At the r2SCAN + T-matrix level, an In-on-Be substitution in wurtzite beryllium oxide (space group P6_3mc) (net charge -1 e) (remark: not checked against measurements; the defect's scattering is probably a little low; a charged defect's resonance can depend on the cell's size) shows a frequency of the lowest phonon-scattering resonance, sharp or broad, determined from scattering phase shifts of 3.3 THz.
At the r2SCAN+rVV10 level, the reaction O-W(NtBu)2(NMe2)* + H → O-W(NtBu)2(NMeCH2)* + H2 (hydrogen abstraction by a radical; following O-H* + W(NtBu)2(NMe2)2 → O-W(NtBu)2(NMe2)* + HNMe2; the grafted W is bonded to one O of the surface) on α-cristobalite SiO2(101) with 4.9 single silanols per nm² (1.63 nm² cell) shows an E_HOMO (slab, vs. vacuum, after reaction, any gas product removed) of -3.91 eV, a position of the reacted slab's lowest empty electronic state relative to E_vac after release of any product gas of -2.35 eV and a Δμ⊥ per cell after the step vs. the surface before it (positive outward, any gas product removed) of -0.02 e Å.
At the DD-r2SCAN + one-dimensional multiphonon theory with HSE06 coupling level, a N-on-O substitution in hafnium silicate (space group I4_1/amd) (total spin moment of 1 μB in the +2 charge state and 0 μB in the +1 charge state, with a metastable structure in the +1 charge state) (remark: one charge is never the lowest (negative U); the same atoms are lower as another defect; such values missed their lab check badly, and real capture can be far faster) shows a direct multiphonon hole capture cross-section at 300 K, charge state +1 of 3.1e-20 cm².
According to ωB97X-D3(BJ), the product complex of the gas-phase reaction Hf(N(CH3)2)3Cp + HOSiH2OSiH2OH → Hf(OSiH2OSiH2OH)(N(CH3)2)2Cp + HN(CH3)2 (singlet; path: direct proton transfer from the second OH; second reactant: a molecular model of a pair of neighbouring silanols; surface modeled: silica) has a molar entropy at 298 K and 1 bar referenced to the isolated reactants of -244.9 J/(mol K) and a sum of Hirshfeld atomic charges Σq over the fragment from reactant 1 of 0.36 e.
According to transition-state theory on RPBE with r2SCAN+rVV10's prefactor, a single In adatom at an A step (with a square microfacet) of Zn(0001) (remark: the same calculation in r2SCAN+rVV10 missed its lab check on barriers; the prefactor is assumed, and may be tenfold off; only a scale, as the barrier is under 3 kT) has a push-out rate per path for descending the step at 25 °C of 9.6e+10 s⁻¹, a push-out rate per path for descending the step at 100 °C of 1.6e+11 s⁻¹, a push-out rate per path for descending the step at 250 °C of 2.9e+11 s⁻¹ and a push-out rate per path for descending the step at 400 °C of 4e+11 s⁻¹.
According to LAK on r2SCAN geometries, In-doped α-Ga2O3 (space group R-3c), 1.56% In on the Ga sublattice, 6.5×10²⁰ cm⁻³ (periodic charge-neutral doping, pristine r2SCAN lattice constants, SOC not included) (remark: not checked against measurements) has a doping-induced valence band edge shift (aligned at the host cores) of -0.002 eV, a spectral weight PKm(k) of the valence band edge state of 99 %, an In character at the top of the valence band of 0.8 %, an EC(doped) − EC(undoped) with the host cores aligned of 0.004 eV, an unfolded spectral weight of the conduction band minimum of 100 % and an atom-projected weight of In at the conduction band edge EC of 1.5 %.
According to RPBE//rev-vdW-DF2, the reaction CH3CH2CH2* → CH3CHCH2* + H* on Rh(100) (remark: not checked against measurements) has a ΔrE for separately adsorbed species of -0.25 eV.
At the r2SCAN+rVV10 level, monoclinic (P21/c) Hf0.5Zr0.5O2 with Ge on 6.25% of the cation sites and Ce on 6.25% of the cation sites (stress-free, one quasi-random Hf14Zr14Ge2Ce2O64 cell) shows a Q_Bader(Ge), mean of 2.50 e, a Q_Bader(Hf), mean of 2.72 e, a Q_Bader(Zr), mean of 2.68 e, a Q_Bader(Ce), mean of 2.41 e and a Q_Bader(O), mean of -1.34 e.
At the r2SCAN+rVV10 level, the reaction C2H5* → H* + C2H4(g) (β-hydride elimination; the group's β H atom goes to the In atom that bore the alkyl) at two neighbouring top atoms (In-C2H5 and In-H) on H-terminated InN(0001) apart from the reaction site (H coverage of 3/4 monolayer, surface supercell of 1.30 nm²) (remark: not checked against measurements) shows a reaction energy to the separated products of 1.57 eV, an energy change of reaction up to the adsorbed products of 0.70 eV and a desorption energy of the gaseous product of 0.86 eV.
At the RPBE//rev-vdW-DF2 level, the reaction H2* + I* → HI* + H* on Al-terminated Al3Ta(110) precovered with 6.5 I per nm² (lateral cell area: 1.4 nm²) (remark: not checked against measurements; the layer rearranges into a higher form than its reference, and a lower one may exist; an adsorbed state may be short-lived; the surface itself rearranges; the layer rearranges into a lower form than its reference; the layer has a lower arrangement that the search missed) shows a ΔrE for separately adsorbed species of -0.37 eV.
According to r2SCAN on PBEsol geometries, randomly distributed F_Rh substitutional defects in rhodium aluminide (space group Pm-3m) (6.1 defects per 100 lattice sites, i.e. 12% of the Rh sublattice) (remark: many defects may have changed form on relaxing) has a density of states at the Fermi level of 0.20 states/(eV atom).
According to RPBE on rescaled rev-vdW-DF2 geometries, Co/Si-terminated CoSi2(110) with one outermost Co atom replaced by Sb (off-site relaxation of Sb) (remark: the same calculation in rev-vdW-DF2 missed its lab check on pure metals) has an energy to replace one cobalt atom with antimony, referred to gaseous SbH3 less 3/2 H2 and to ferromagnetic solid cobalt of -0.55 eV and a solute segregation energy (zero at the corresponding site 3.8 Å deep, negative where this site is more stable) of -3.28 eV.